We ran ωB97M-V/SMD//B3LYP-D4 on the aqueous cleavage of the Nb-N bond of NbO(OH)2-NHNbO(OH)2 (a cluster model of the oxidised surface of a nitride of Nb) by H3PO4 (3 further explicit waters, etchant at 1 mol/L, a path on which the metal first binds the new group) (remark: this method missed its lab check; includes the metal's uptake of water; the metal may hold too few waters; forms with a further bridge, which can be much lower, were left out) and found that its ΔG of INT3 vs. separated reactants (bond intact, new ligand other than H2O on the metal, 25 °C) is -87.8 kJ mol⁻¹, its TS4 Gibbs energy ΔG referenced to the separate reactants at 25 °C (Nb–N bond rupture) is -74.9 kJ mol⁻¹ and its ΔG of the product complex vs. separated reactants (25 °C) is -131.9 kJ mol⁻¹. When F at the coherent interface of W(001) with TiN(001) (one solute atom per 0.80 nm², matched at 1:1 surface cells, rotated by 0°, TiN strained by 5.9% and 5.9%) is calculated with RPBE (remark: the same calculation in r2SCAN missed its lab check; an idealized interface, with no sites tried inside the TiN; a lower, rearranged form isn't counted), the change in ideal work of separation per segregant atom, Rice-Wang thermodynamic model, segregant on the W fracture surface (negative if embrittling) is -4.94 eV. We ran transition-state theory on HSE06-D3(BJ)//r2SCAN+rVV10 on the reaction MoCl5 → MoCl4* + Cl* at a full inhibitor layer of methanesulfonic acid (bound by MeSO3H + OH* → CH3SO3* + H2O; 3.6 per nm²) on amorphous Al2O3 with 7.2 OH/nm² (1.11 nm² cell, gas at 10 Pa) (remark: not checked against measurements; a surface atom is drawn up, over an unknown barrier; one patch of a glass that a learned potential made; the product can fall back, so it assumes a further step that takes 1 s; the slab has a lower form; with estimated vibrations) and found that its log₁₀ of the net reaction rate per surface site (s⁻¹) at 250 °C, side reactions ignored is -18.7, its log₁₀ of the net reaction rate per surface site (s⁻¹) at 400 °C, side reactions ignored is -15.1 and its log₁₀ of the net reaction rate per surface site (s⁻¹) at 550 °C, side reactions ignored is -12.9. We ran ωB97M-V//ωB97X-D3(BJ) on gaseous Ag(dmae) (name: (2-dimethylaminoethoxo)silver) and found that its energy change on structural relaxation of the cation after vertical ionization is -0.28 eV and its E_anion(relaxed) − E_anion(vertical attachment) for an anion that rearranges is -0.27 eV. We ran LDA on r2SCAN+rVV10 geometries on a substrate-free ZrO2 film 5 cation layers thick, cut parallel to the (111) plane of the cubic Fm-3m crystal (with 4 H2O taken up on each face per 45 Å² cell) (remark: not checked against measurements) and found that its energy of the parent bulk crystal relative to the bulk monoclinic (P21/c) phase is 94.9 meV per cation. We ran rev-vdW-DF2//r2SCAN+rVV10 on the reaction RuO4 → RuO3* + O* at a full inhibitor layer of HCOOH (bound by HCOOH → CHO2* + ½ H2; 6.7 per nm²) on bare Cu(111) (1.48 nm² cell) (remark: not checked against measurements; a surface atom is drawn up, over an unknown barrier; the inhibitors move aside, over an unknown barrier) and found that its reaction energy to the adsorbed products, relative to the separated reactants is -0.42 eV. When gaseous OsS (name: osmium monosulfide) is calculated with PBE0-D3(BJ)//ωB97X-D3(BJ) (remark: the triplet is spin-contaminated, so the true gap may differ much), the spin-state splitting E_triplet − E_quintet (no ZPE) is 0.41 eV. We ran binary-encounter-Bethe (BEB) theory on Hartree-Fock orbitals with an ωB97M-V threshold on gaseous Sc(OMe)2 (name: dimethoxoscandium) (remark: not checked against measurements; Hartree-Fock's electronic state may differ from DFT's) and found that its total electron-impact ionization cross section at 8 eV is 0.806 Å², its total electron-impact ionization cross section at 10 eV is 1.39 Å², its total electron-impact ionization cross section at 12 eV is 1.89 Å², its total electron-impact ionization cross section at 15 eV is 3.15 Å², its total electron-impact ionization cross section at 20 eV is 5.48 Å² and its total electron-impact ionization cross section at 30 eV is 9.01 Å². We ran scalar-relativistic ωB97M-V on an isolated pair of neutral S and Rb atoms (lowest electronic state found, head-on collision, by centre-of-mass energy) (remark: not checked against measurements) and found that its distance of closest approach at 1 eV is 1.976 Å, its distance of closest approach at 3 eV is 1.857 Å, its distance of closest approach at 10 eV is 1.619 Å, its distance of closest approach at 30 eV is 1.340 Å, its distance of closest approach at 100 eV is 1.050 Å and its distance of closest approach at 300 eV is 0.775 Å. When the aqueous equilibrium [Ru(H2O)6]²⁺ + C3H3N2⁻ ⇌ [Ru(C3H4N2)(OH)(H2O)4]⁺ + H2O (ligand, in any protonation state: pyrazole) is calculated with ωB97M-V/SMD//B3LYP-D4 with no outer waters (remark: this method missed its lab check; the method's mean absolute error on like measurements is 8.1 log units), the binding constant expressed as log10 K at 25 °C is 17.9 and the standard Gibbs energy of reaction (ΔrG°) at 25 °C is -102.4 kJ mol⁻¹. We ran HSE06 on r2SCAN geometries on an O atom (bonded to 1 Ga and 3 Zn at 1.82 to 2.16 Å) in InGaZnO4 with an amorphous structure (defect-free, quenched sample 5) (remark: such values missed their lab check; a learned potential made the glass) and found that its ¹⁷O C_Q is -2.49 MHz. When the reaction HfI4 → HfI3* + I* on bare cubic TaN(100), distorted (1.54 nm² cell) is calculated with r2SCAN+rVV10 (remark: its electronic state is in doubt; the ideal slab's distortion is peculiar to this cell), the transition-state Bader charge of the reacting Ta atom is 1.65 e, the transition-state Bader charge of the reacting Hf atom is 1.54 e and the transition-state Bader charge of the reacting I atom is -0.57 e. We ran PBEsol on r2SCAN geometries on a single interstitial Na atom in a-Ta2O5 (Fermi level at mid-gap) (remark: not checked against measurements; a learned potential made the glass) and found that its energetically favoured charge state is 1 e. We ran harmonic transition-state theory on RPBE//rev-vdW-DF2 on the surface step Ru(CH2CHCHCH2)* + O* → Ru* + CH2CHCHCH2O* on the Ru(10-15) surface (remark: an earlier saddle may be higher) and found that its log10 of the forward rate constant in site⁻¹ s⁻¹ at 200 °C and unit coverages is -14.9, its log10 of the forward rate constant in site⁻¹ s⁻¹ at 300 °C and unit coverages is -10.1, its log10 of the forward rate constant in site⁻¹ s⁻¹ at 400 °C and unit coverages is -6.7 and its 300 °C reverse rate constant per site at unit coverages, log10(k/s⁻¹) is -1.3. When the Cl⁻ + Mg(OH)⁺ ion-pair channel of gas-phase MgCl(OH) under electron impact is calculated with CCSD(T)//ωB97X-D3(BJ) (remark: not checked against measurements), the thermodynamic threshold (T = 0 K) is 8.66 eV. We ran HSE06 on one added water molecule (whole or as two hydroxyls) in amorphous In-Ga-Zn oxide (In:Ga:Zn = 5:1:6) (at a site beside a void where it rests at charge 0 as two hydroxyls, with O bonded to Zn at 1.99 Å, In at 2.30 Å, In at 2.47 Å, and O bonded to Zn at 2.01 Å, Zn at 2.03 Å, In at 2.16 Å) (remark: a learned potential made the glass; not checked against measurements, and a related check on crystals missed; one site in one model) and found that its reaction energy for dissociation of the molecule into two hydroxyls is -0.57 eV.